Simulation summary

formula  functional  V/N [A^3/atom]
double perovskite Ca3OsO6  r²SCAN  13